First-principles data

* Bi2SnMg [I-42d]: r2SCAN+rVV10 states at the Fermi level 0.002 per eV per atom